Simulation summary

LiScF4 (I41/a) was studied in diffusion Monte Carlo on cohesion (with LDA's fixed nodes), where its cohesive energy by diffusion Monte Carlo equals 5.445 eV per atom.